## cyclo[C(C(CH2)(CH3))CHCHC(CH3)CHCH]* on Ru(10-11)
optB88-vdW//rev-vdW-DF2 results
remark: the same calculation in rev-vdW-DF2 missed its lab check
adsorption energy (negative if bound): -3.93 eV
formation energy (against CH4(g) and H2(g)): 5.92 eV